Computed values

compound, system, method, remark, result
Sb at the Σ9 symmetric tilt grain boundary with [11̄0] tilt axis and (221) habit plane in fcc Cu, one solute atom per 0.77 nm², DFT-PBEsol, only its sign in r2SCAN was checked against measurements, "ΔW_sep per solute atom (Rice-Wang), as-cleaved solute site, negative for embrittlement -1.21 eV"
interstitial H at the (101)[010] symmetric tilt grain boundary in θ-CuAl₂, one solute atom per 0.92 nm², DFT-PBEsol, not checked against measurements; a lower structure of the clean boundary exists, "ΔW_sep per solute atom (Rice-Wang), as-cleaved solute site, negative for embrittlement -0.15 eV"
S substituting for Ni at the coincidence interface of NiAl(110) with bcc Ta(110), "one solute atom per 0.70 nm², matched at 2:3 surface cells, rotated by 0°, Ta strained by 0.1% and 0.1%", DFT-PBEsol, "the same calculation in r2SCAN missed its lab check; an idealized interface, with no sites tried inside the Ta; the conductor would break within itself first", "free-surface minus interface segregation energy per solute atom (Rice-Wang, negative = embrittling), with the solute on the NiAl fracture surface -0.72 eV"
Al substituting for Si at the Σ9 (221)[1-10] symmetric tilt grain boundary in fluorite CoSi2, one solute atom per 1.27 nm², RPBE, not checked against measurements, "Rice-Wang change in work of separation per solute atom, solute at its most stable site on either fracture surface (negative if embrittling) 0.34 eV"
Cu impurity at the Σ5 (310)[001] symmetric tilt grain boundary in face-centered cubic Rh, one solute atom per 0.91 nm², DFT-r2SCAN, only its sign was checked against measurements, "ΔW_sep per solute atom (Rice-Wang), as-cleaved solute site, negative for embrittlement -0.08 eV; ΔW_sep per unit area, no solute redistribution after cleavage -0.01 J/m²"
Cl on the Sc site at the coincidence interface between Al₃Sc(111) and O-terminated α-quartz SiO₂(0001), "one solute atom per 0.87 nm², matched at 3:4 surface cells, rotated by 30°, SiO2 strained by 1.7% and 1.7%", DFT-PBEsol, "the same calculation in r2SCAN missed its lab check; an idealized interface, with no sites tried inside the SiO2; the partner has distorted; a lower structure may exist; the conductor would break within itself first; the fracture surfaces are metastable; the bare oxygen-rich face may have a lower form", "free-surface minus interface segregation energy per solute atom (Rice-Wang, negative = embrittling), with the solute on the Al₃Sc fracture surface -1.05 eV"
Cu segregated at the Σ3 (111)[11̄0] symmetric tilt grain boundary in fcc Al, one solute atom per 0.83 nm², RPBE, only its sign in r2SCAN was checked against measurements, "ΔW_sep per solute atom (Rice-Wang), as-cleaved solute site, negative for embrittlement 0.07 eV"
B at the Σ5 (001) twist boundary in body-centred cubic Mo, one solute atom per 0.99 nm², DFT-r2SCAN, only its sign was checked against measurements, "Rice-Wang change in work of separation per solute atom, solute at its most stable site on either fracture surface (negative if embrittling) 0.35 eV; change in work of separation per unit area (solute at its most stable site on either fracture surface) 0.06 J/m²"
S substituting for Sc at the coincidence interface of Al3Sc(111) with Ti(0001), "one solute atom per 0.87 nm², matched at 1:4 surface cells, rotated by 0°, Ti strained by -1.6% and -1.6%", DFT-PBEsol, "the same calculation in r2SCAN missed its lab check; an idealized interface, with no sites tried inside the Ti; the conductor would break within itself first", "free-surface minus interface segregation energy per solute atom (Rice-Wang, negative = embrittling), with the solute on the Al₃Sc fracture surface 0.81 eV"
interstitial N at the coincidence interface of B20 CoSi(001) with Ta-terminated WC-type TaN(0001), "one solute atom per 1.54 nm², matched at 8:21 surface cells, rotated by 0°, TaN strained by -0.5% and -1.5%", DFT-PBEsol, "the same calculation in r2SCAN missed its lab check; an idealized interface, with no sites tried inside the TaN; the interface was relaxed in a higher electronic state; the conductor would break within itself first", "free-surface minus interface segregation energy per solute atom (Rice-Wang, negative = embrittling), with the solute on the CoSi fracture surface 1.04 eV"
W_Ru at the Σ5 (310)[001] STGB of CsCl-type RuAl, one solute atom per 0.84 nm², DFT-r2SCAN, not checked against measurements, "Rice-Wang change in work of separation per solute atom, solute at its most stable site on either fracture surface (negative if embrittling) -0.15 eV; change in work of separation per unit area (solute at its most stable site on either fracture surface) -0.03 J/m²; E(solute at its most stable site on either fracture surface) − E(solute substituted in bulk RuAl) -1.32 eV"
As substituting for Si at the coincidence interface of C54 TiSi2(001) with Si-terminated 3C-SiC(111), "one solute atom per 0.59 nm², matched at 3:7 surface cells, rotated by 10.7°, SiC strained by 1.6% and 1%, with a the shortest axis and c the longest", DFT-r2SCAN, "this method missed its lab check; an idealized interface, with no sites tried inside the SiC; includes a transfer of charge that parted faces wouldn't have", "free-surface minus interface segregation energy per solute atom (Rice-Wang, negative = embrittling), with the solute on the SiC fracture surface -0.42 eV; W_sep(segregated) − W_sep(clean) per unit area, solute on the SiC fracture surface -0.11 J/m²"
Cl substituting for Al at the metastable form of the coincidence interface of IrAl(110) with O-terminated α-quartz SiO2(0001), "one solute atom per 1.27 nm², matched at 10:6 surface cells, rotated by 0°, SiO2 strained by 1.4% and -0.6%", DFT-PBEsol, "the same calculation in r2SCAN missed its lab check; an idealized interface, with no sites tried inside the SiO2; the partner has distorted; the clean interface may be only metastable; a lower, rearranged form isn't counted; the conductor would break within itself first; the fracture surfaces are metastable; the bare oxygen-rich face may have a lower form", "free-surface minus interface segregation energy per solute atom (Rice-Wang, negative = embrittling), with the solute on the IrAl fracture surface -4.30 eV"
As substituting for Si at the (211) twin boundary in C11b WSi₂, one solute atom per 0.85 nm², RPBE, not checked against measurements, "Rice-Wang change in work of separation per solute atom, solute at its most stable site on either fracture surface (negative if embrittling) -1.25 eV"
interfacial H in the Ru(0001)/two-layer graphene coincidence supercell, "one solute atom per 0.82 nm², matched at 13:16 surface cells, rotated by 13.9°, graphene strained by -1% and -1%", RPBE+D4, "the same calculation in r2SCAN missed its lab check; an idealized interface, with no sites tried inside the graphene", "Rice-Wang embrittlement energy per solute atom, signed negative for embrittlers and positive for cohesion enhancers, solute ending up on the Ru fracture surface -0.40 eV"
titanium substituted for silicon at the (011) twin boundary in MnP-structured NiSi, one solute atom per 0.66 nm², DFT-PBEsol, not checked against measurements, "Rice-Wang change in work of separation per solute atom, solute at its most stable site on either fracture surface (negative if embrittling) -0.26 eV"
interstitial O at the coincidence interface of Al-terminated θ-CuAl2(001) with Ti(0001), "one solute atom per 1.08 nm², matched at 3:15 surface cells, rotated by 15°, Ti strained by 0.1% and -3.6%", DFT-PBEsol, "the same calculation in r2SCAN missed its lab check; an idealized interface, with no sites tried inside the Ti; the partner has distorted; the interface was relaxed in a higher electronic state; the fracture surfaces are metastable; the conductor would break within itself first", "free-surface minus interface segregation energy per solute atom (Rice-Wang, negative = embrittling), with the solute on the CuAl₂ fracture surface 0.70 eV"
B solute at the (101̄1)[12̄10] symmetrical tilt grain boundary in hcp Ru, one solute atom per 0.66 nm², DFT-r2SCAN, only its sign was checked against measurements, "Rice-Wang change in work of separation per solute atom, solute at its most stable site on either fracture surface (negative if embrittling) -1.76 eV; change in work of separation per unit area (solute at its most stable site on either fracture surface) -0.43 J/m²"
nitrogen segregated at the W(001)∥TiN(001) coincidence interface, "one solute atom per 0.80 nm², matched at 8:9 surface cells, rotated by 45°, TiN strained by -0.2% and -0.2%", DFT-PBEsol, "the same calculation in r2SCAN missed its lab check; an idealized interface, with no sites tried inside the TiN", "Rice-Wang embrittlement energy per solute atom, signed negative for embrittlers and positive for cohesion enhancers, solute ending up on the W fracture surface -0.63 eV"
interstitial N at the coincidence interface of B20 CoSi(001) with Ru(0001), "one solute atom per 0.96 nm², matched at 5:15 surface cells, rotated by 11.6°, Ru strained by 2.5% and -1.4%", DFT-PBEsol, "the same calculation in r2SCAN missed its lab check; an idealized interface, with no sites tried inside the Ru; the interface was relaxed in a higher electronic state; the conductor would break within itself first", "free-surface minus interface segregation energy per solute atom (Rice-Wang, negative = embrittling), with the solute on the CoSi fracture surface -0.49 eV"
Al-site Mn at the [001] symmetric tilt Σ5 (210) boundary in the L1₂ intermetallic Al₃Sc, one solute atom per 1.12 nm², DFT-r2SCAN, not checked against measurements, "Rice-Wang change in work of separation per solute atom, solute at its most stable site on either fracture surface (negative if embrittling) 0.55 eV; change in work of separation per unit area (solute at its most stable site on either fracture surface) 0.08 J/m²; E(solute at its most stable site on either fracture surface) − E(solute substituted in bulk Al₃Sc) -0.02 eV"
C segregated to the coincidence interface between Cu(111) and Ru(0001), "one solute atom per 0.72 nm², matched at 13:12 surface cells, rotated by 16.1°, Ru strained by -2.7% and -2.7%", DFT-PBEsol, "the same calculation in r2SCAN missed its lab check; an idealized interface, with no sites tried inside the Ru; the conductor would break within itself first", "Rice-Wang embrittlement energy per solute atom, signed negative for embrittlers and positive for cohesion enhancers, solute ending up on the Ru fracture surface -0.25 eV"
Al at the coincidence interface of Cu(111) with C-terminated 3C-SiC(-1-1-1), "one solute atom per 0.72 nm², matched at 13:9 surface cells, rotated by 13.9°, SiC strained by -1.4% and -1.4%", DFT-r2SCAN, "this method missed its lab check; an idealized interface, with no sites tried inside the SiC; includes a transfer of charge that parted faces wouldn't have", "free-surface minus interface segregation energy per solute atom (Rice-Wang, negative = embrittling), with the solute on the SiC fracture surface -1.38 eV; W_sep(segregated) − W_sep(clean) per unit area, solute on the SiC fracture surface -0.31 J/m²"
interfacial Mg in the Cu(111)/two-layer graphene coincidence supercell, "one solute atom per 0.66 nm², matched at 12:13 surface cells, rotated by 16.1°, graphene strained by -1.5% and -1.5%", RPBE+D4, "the same calculation in r2SCAN missed its lab check; an idealized interface, with no sites tried inside the graphene", "Rice-Wang embrittlement energy per solute atom, signed negative for embrittlers and positive for cohesion enhancers, solute ending up on the Cu fracture surface -0.17 eV"
H at the coincidence interface of Ru(0001) with N-terminated wurtzite AlN(000-1), "one solute atom per 0.76 nm², matched at 4:3 surface cells, rotated by 30°, AlN strained by 0.5% and 0.5%", RPBE, "the same calculation in r2SCAN missed its lab check; an idealized interface, with no sites tried inside the AlN", "Rice-Wang embrittlement energy per solute atom, signed negative for embrittlers and positive for cohesion enhancers, solute ending up on the Ru fracture surface -0.86 eV"
S substituting for Mo at the coincidence interface of tetragonal MoSi₂(110) with Ta-terminated WC-type TaN(0001), "one solute atom per 0.71 nm², matched at 4:9 surface cells, rotated by 0.1°, TaN strained by 2.8% and 2.5%", DFT-PBEsol, "the same calculation in r2SCAN missed its lab check; an idealized interface, with no sites tried inside the TaN; the conductor would break within itself first", "free-surface minus interface segregation energy per solute atom (Rice-Wang, negative = embrittling), with the solute on the TaN fracture surface -4.47 eV"
S substituting for Al at the coincidence interface of Al₃Sc(111) with Ti-terminated TiN(111), "one solute atom per 0.87 nm², matched at 1:4 surface cells, rotated by 0°, TiN strained by -3.4% and -3.4%", DFT-PBEsol, "the same calculation in r2SCAN missed its lab check; an idealized interface, with no sites tried inside the TiN; the conductor would break within itself first", "free-surface minus interface segregation energy per solute atom (Rice-Wang, negative = embrittling), with the solute on the Al₃Sc fracture surface -0.81 eV"
H at the Σ9 symmetric tilt grain boundary with [11̄0] tilt axis and (221) habit plane in fcc Ir, one solute atom per 0.89 nm², DFT-PBEsol, only its sign in r2SCAN was checked against measurements, "ΔW_sep per solute atom (Rice-Wang), as-cleaved solute site, negative for embrittlement -0.66 eV"
interfacial carbon interstitial in coincidence-matched C54-TiSi₂(001)/TiN(111) with the TiN slab terminated by Ti, "one solute atom per 1.38 nm², matched at 7:19 surface cells, rotated by 4.2°, TiN strained by -3.1% and -3.6%, with a the shortest axis and c the longest", DFT-r2SCAN, "this method missed its lab check; an idealized interface, with no sites tried inside the TiN; may not be fully relaxed; the host has moments that may be an artifact; the interface was relaxed in a higher electronic state; the conductor would break within itself first", "free-surface minus interface segregation energy per solute atom (Rice-Wang, negative = embrittling), with the solute on the TiN fracture surface 0.52 eV; W_sep(segregated) − W_sep(clean) per unit area, solute on the TiN fracture surface 0.06 J/m²"
Zn at the coincidence interface between Cu(111) and bcc Ta(110), "one solute atom per 0.78 nm², matched at 14:10 surface cells, rotated by 10.2°, Ta strained by 3.1% and -2.7%", RPBE, "the same calculation in r2SCAN missed its lab check; an idealized interface, with no sites tried inside the Ta; the conductor would break within itself first", "Rice-Wang embrittlement energy per solute atom, signed negative for embrittlers and positive for cohesion enhancers, solute ending up on the Cu fracture surface -0.10 eV"
O at the coincidence interface of Mo(110) with TiN(001), "one solute atom per 0.84 nm², matched at 12:10 surface cells, rotated by 26.2°, TiN strained by -1.9% and -4.1%", DFT-r2SCAN, "this method missed its lab check; an idealized interface, with no sites tried inside the TiN; the fracture surfaces are metastable", "free-surface minus interface segregation energy per solute atom (Rice-Wang, negative = embrittling), with the solute on the TiN fracture surface -0.50 eV; W_sep(segregated) − W_sep(clean) per unit area, solute on the TiN fracture surface -0.10 J/m²"
"Cu at the Rh/SiO₂ coincidence phase boundary, (111) plane of Rh against the O-terminated (0001) plane of α-quartz SiO₂", "one solute atom per 0.81 nm², matched at 13:4 surface cells, rotated by 13.9°, SiO2 strained by -1.5% and -1.5%", DFT-PBEsol, "the same calculation in r2SCAN missed its lab check; an idealized interface, with no sites tried inside the SiO2; the fracture surfaces are metastable; the bare oxygen-rich face may have a lower form", "Rice-Wang embrittlement energy per solute atom, signed negative for embrittlers and positive for cohesion enhancers, solute ending up on the Rh fracture surface -0.74 eV"